Calculated properties

Rh(CH3C(O)CHC(CH2)O)(acac) adsorbed on Rh(100), acac: acetylacetonate
functional: r²SCAN+rVV10//rev-vdW-DF2
remark: the same calculation in rev-vdW-DF2 missed its lab check
ΔE_form (ref. Rh(s), CH4(g), H2O(g), H2(g)): 9.06 eV

extra H atom at an interstitial site near the amorphous La2O3/amorphous HfO2 interface, on the a-La2O3 side, 6.3 Å from interface 2, bonds: 1 O at charge +1, 4 La at charge -1, Fermi level at the valence band maximum of a-La2O3, chemical potential from H2 molecules
functional: DFT-HSE06
remark: one site in one model; its depth differs with its charge; not checked against measurements
formation energy of the -1 charge state: 3.03 eV

adsorbed SiH2CH3 on CoSi(100) (mixed Co/Si termination, PF3 precoverage 4.3 nm⁻²), A = 1.17 nm²
functional: optB88-vdW//rev-vdW-DF2
remark: the same calculation in rev-vdW-DF2 missed its lab check on clean surfaces
ΔE_f (vs. CH4(g), SiH4(g), H2(g)): -0.52 eV
ΔE_ads relative to the clean surface (positive = weaker adsorption): 0.34 eV

interstitial O near the interface of amorphous ZrO2 on amorphous SiO2, 0.8 Å into the amorphous ZrO2 from interface 1, bonded to 2 O at charge +2, bonded to 3 Zr at charge -2, Fermi level at the VBM of amorphous ZrO2, against O2 molecules
functional: DFT-HSE06
remark: one site in one model; its depth differs with its charge; not checked against measurements
formation energy of the +1 charge state: -0.05 eV

an N vacancy near the interface of Si3N4 on the polar faces of Al0.25Ga0.75N, 5.0 Å into the amorphous Si3N4 from interface 1, the metal face, (0001), of Al0.25Ga0.75N against Si3N4, at a site bonded to 3 Si, Fermi level at the VBM of Al0.25Ga0.75N, against N2 molecules
functional: DFT-r2SCAN
remark: one site in one model; includes a wider rearrangement of the stack; not checked against measurements
formation energy of the +1 charge state: -2.44 eV
formation energy of the 0 charge state: -0.40 eV
formation energy of the -1 charge state: 2.37 eV

SiH3SiH2SiH2 adsorbed on Ni/Si-terminated NiSi(111) precovered with 1.9 dmap per nm², 1.54 nm² cell, dmap: 1-dimethylamino-2-propoxide
functional: RPBE//rev-vdW-DF2
remark: the same calculation in rev-vdW-DF2 missed its lab check on clean surfaces; the layer has a lower arrangement that the search missed
formation energy w.r.t. SiH4(g) + H2(g): -0.59 eV

CH2C on the Al-terminated (10-11) surface of Ni2Al3
functional: optB88-vdW//rev-vdW-DF2
remark: the same calculation in rev-vdW-DF2 missed its lab check
formation energy w.r.t. CH4(g) + H2(g): 1.59 eV

OH adsorbed on Al/Rh-terminated RhAl(110) precovered with 3.0 AlCl per nm², 1.01 nm² cell
functional: r²SCAN+rVV10//rev-vdW-DF2
remark: the same calculation in rev-vdW-DF2 missed its lab check on clean surfaces; the search may have missed a lower arrangement of the layer
formation energy w.r.t. H2O(g) + H2(g): -0.86 eV
ΔE_ads relative to the clean surface (positive = weaker adsorption): -0.10 eV